Calculated properties

- reaction Me-amd* → CH3NC(CH3)NCH2* + H* on Al/Sc-terminated Al3Sc(111), Me-amd: N,N'-dimethylacetamidinate: RPBE//rev-vdW-DF2 ETS − EIS, with the adsorbed reactant as initial state 1.16 eV
- gas-phase reaction [InMe2(SH)]2 → 2 InMe2(SH): ωB97M(2)//PBE0-D3(BJ) (remark: not checked against measurements) dissociation enthalpy ΔH at 298 K 141.6 kJ mol⁻¹
- gas-phase dissociation SiCl(OEt) → SiCl + OEt: r2SCAN-D4//ωB97X-D3(BJ) (remark: not checked against measurements; a structure keeps a stray imaginary mode) bond strength (BDE, 0 K) 4.53 eV
- α-quartz SiO2 in P3221, F on O's site next to F on O's site, charge -1, spin 1/2, about C1 symmetry, nucleus: O with 2 Si at 1.58 to 1.70 Å, 1.7 Å from the atom with the most spin: r2SCAN on HSE06 geometries (remark: this charge is never the stable one) ¹⁷O quadrupole coupling constant -5.12 MHz, N↑ − N↓ in the atom's Voronoi cell 0.059 electrons
- the gas-phase abstraction SiH(N(CH3)2)3 + H → Si(N(CH3)2)3 + H2: transition-state theory with Eckart tunneling on PBE0-D3(BJ)//ωB97X-D3(BJ) (remark: part of the path wasn't followed, so the barrier may be higher) log10 rate constant (cm3 molecule-1 s-1, 100 °C, high-P limit) -9.6, log10 rate constant (cm3 molecule-1 s-1, 200 °C, high-P limit) -9.6, log10 rate constant (cm3 molecule-1 s-1, 300 °C, high-P limit) -9.6, log10 rate constant (cm3 molecule-1 s-1, 400 °C, high-P limit) -9.6
- amorphous In-Zn oxide (In:Zn = 1:1), In atom (bonded to 6 O at 2.09 to 2.48 Å), defect-free, quenched sample 2: r2SCAN (remark: such values missed their lab check, which had only other elements; a learned potential made the glass) QCC C_Q for In-115 321 MHz, EFG tensor asymmetry 0.67
- fourth transition state in the aqueous cleavage of the Si-N bond of SiF2-NH in the ring SiF2NH(SiH2NH)2 (a cluster model of silicon nitride) by F⁻, 3 further explicit waters, etchant at 1 mol/L, associative path; at this point: Si-N breaks: ωB97M-V/SMD//B3LYP-D4 Wiberg bond index of the Si–N bond to the leaving group 0.11, IAO net charge q(Si) of the central atom 1.93 e, IAO-derived partial atomic charge on the N being displaced -1.00 e
- gas-phase dissociation InMe(NHMe) → InMe + NHMe: B2GP-PLYP-D3(BJ)//ωB97X-D3(BJ) (remark: not checked against measurements) bond strength (BDE, 0 K) 1.30 eV
- gas-phase reaction SiMe3(OMe) + H2O → SiMe2(OH)(OMe) + CH4: transition-state theory on PBE0-D3(BJ) (remark: not checked against measurements; the barrier from the reactants' complex may be much higher) log10(k′/s⁻¹), with k′ the pseudo-first-order rate constant at 100 Pa co-reactant and 200 °C -17.3, log10(k′/s⁻¹), with k′ the pseudo-first-order rate constant at 100 Pa co-reactant and 300 °C -13.9, log10(k′/s⁻¹), with k′ the pseudo-first-order rate constant at 100 Pa co-reactant and 400 °C -11.5
- the gas-phase dissociative ionization e⁻ + TiCpCl → TiCl⁺ + Cp + 2 e⁻: B2GP-PLYP-D3(BJ)//ωB97X-D3(BJ) (remark: not checked against measurements) 0 K thermochemical threshold energy 11.67 eV
- O at an interstitial site in amorphous In-Ga-Zn oxide (In:Ga:Zn = 1:1:2 at. ratio): HSE06 (relaxed in HSE06) (remark: a learned potential made the glass; not checked against measurements, and a related check on crystals missed) standard deviation among sites of the thermodynamic charge transition level (0/-2) 0.24 eV, standard deviation among sites of the thermodynamic charge transition level (0/-1) 0.39 eV, standard deviation among sites of the thermodynamic charge transition level (-1/-2) 0.20 eV, intersite standard deviation of the height of the (0/-2) level above the top of the valence band 0.27 eV, intersite standard deviation of the height of the (0/-1) level above the top of the valence band 0.42 eV, intersite standard deviation of the height of the (-1/-2) level above the top of the valence band 0.21 eV
- overlayer of CH3O on Si-terminated Mo3Si(110), simulation cell of 1.35 nm² in the surface plane: optB88-vdW//rev-vdW-DF2 (remark: not checked against measurements; the surface itself rearranges; at best metastable in rev-vdW-DF2) coverage-dependent average formation energy per adsorbate, θ = 12.6 nm⁻², relative to CH4, H2O and H2 in the gas phase 0.75 eV